Simulation summary

[hybrid DFT (HSE06)] wurtzite BeO, point defect Gd_Be: nearest-neighbor Gd-O distance (charge state -2) = 2.12 angstrom, gadolinium displacement from the lattice site in the -2 charge state = 0.41 angstrom, nearest-neighbor Gd-O distance (charge state -3) = 2.14 angstrom, gadolinium displacement from the lattice site in the -3 charge state = 0.41 angstrom